| Crystal | System | Functional | Remark | Infrared band strength per cell for out-of-plane polarisation [km/mol] |
|---|---|---|---|---|
| (101) surface of α-cristobalite SiO2 with 4.9 Q³ silanols/nm² | band of the umbrella of CH3 bonded to N (mixed with the antisymmetric deformation of CH3 bonded to N; 6 modes per cell) at the reacting site after the step Zr-O-H* + Hf(NMe2)4 → Zr-O-Hf(NMe2)3* + HNMe2 (earlier: ZrCl4 binds at O-H and loses Cl as HCl, then H2O replaces the grafted group's Cl with OH, releasing HCl (three times)), lateral cell size 1.6 nm² | rev-vdW-DF2 | not checked against measurements; the product may have lower forms | 5.3 |